La2MoO6 [P21/c]
functional: HSE06
high-frequency relative permittivity: 4.26
RI: 2.06
refractive index anisotropy (Δn): 0.074
reflectance in the transparent region below the gap: 0.121
electronic polarizability volume: 16.8 Å³ per formula unit

monoclinic Hf2(PO4)2(SO4) [Cc, No. 9]
functional: HSE06
high-frequency relative permittivity: 2.59
RI: 1.61
refractive index anisotropy (Δn): 0.022
reflectance in the transparent region below the gap: 0.054
electronic polarizability volume: 21.3 Å³ per formula unit

monoclinic CrPSe2S2 [C2/m, No. 12]
functional: HSE06
high-frequency relative permittivity: 6.83
RI: 2.61
refractive index anisotropy (Δn): 0.709
reflectance in the transparent region below the gap: 0.199
electronic polarizability volume: 20.7 Å³ per formula unit

tetragonal CuPS3 [P42/mnm, No. 136]
functional: HSE06
high-frequency relative permittivity: 5.56
RI: 2.36
refractive index anisotropy (Δn): 0.335
reflectance in the transparent region below the gap: 0.164
electronic polarizability volume: 15.2 Å³ per formula unit

monoclinic sodium tin oxide Na4SnO3 [Cc, No. 9]
functional: HSE06
high-frequency relative permittivity: 3.34
RI: 1.83
refractive index anisotropy (Δn): 0.048
reflectance in the transparent region below the gap: 0.085
electronic polarizability volume: 13.8 Å³ per formula unit

tetragonal Cu2MnSiS4 [I-42m, No. 121]
functional: r²SCAN and PBEsol+U
high-frequency relative permittivity: 7.46
ionic part of the relative permittivity: 2.16
RI: 2.73
refractive index anisotropy (Δn): 0.061
reflectance in the transparent region below the gap: 0.215
electronic polarizability volume: 23.9 Å³ per formula unit

orthorhombic Ta2NbO7F [Cmmm, No. 65]
functional: r2SCAN
remark: has imaginary modes
high-frequency relative permittivity: 5.41
RI: 2.33
refractive index anisotropy (Δn): 0.468
reflectance in the transparent region below the gap: 0.159
electronic polarizability volume: 18.8 Å³ per formula unit
highest polar LO phonon frequency: 962 cm^-1

rhombohedral barium lead fluoride BaPbF6 [R-3, No. 148]
functional: HSE06
high-frequency relative permittivity: 2.48
RI: 1.58
refractive index anisotropy (Δn): 0.054
reflectance in the transparent region below the gap: 0.050
electronic polarizability volume: 9.51 Å³ per formula unit